compound & symmetry & system & theory & remark & calculated electronic band gap [eV] \\
\hline
MnFeSn & Pnma, No. 62 & -3.6% (001) biaxial strain & HSE & - & 0.0 \\
Ge$_3$SeTe$_2$ & I4/mmm, No. 139 & - & GW (G0W0 from HSE06) & doubtful: the gap is so narrow that the bands may be crossed or inverted & 0.1 \\
Na3AlF6 & I4/mmm & at 15 GPa & HSE & - & 8.0 \\
Y3Zn4Al2 & C2/m & - & HISS & - & 0.0 \\